Calculated properties

Q: What does r2SCAN give for palladium(II) oxychloride (I4₁/amd)?
A: The volume is 20.0 Å³/atom.

Q: What does r2SCAN+rVV10 give for the (01-12) surface of RhIrSe3 (R-3)?
A: The ionization energy is 5.12 eV.